Computed values

[rMS-RPBEl] BaZnInGa2 [Imm2, orthorhombic]: ΔEf = -0.39 eV/atom
[TM] Ca2Ir4ZnGa3 [P-4m2] (remark: doubtful: the cell isn't fully relaxed): ΔEf = -0.42 eV/atom